Simulation summary

PbGe9Si2 (space group P3m1) was studied in r2SCAN meta-GGA, where its lowest optical-branch frequency at the BZ center (negative for an imaginary mode) equals 28.43 cm⁻¹.
Within HSE06 hybrid DFT, Sr2SeTe (space group R-3m) is found to have a calculated minimum direct band gap of 3.251 eV.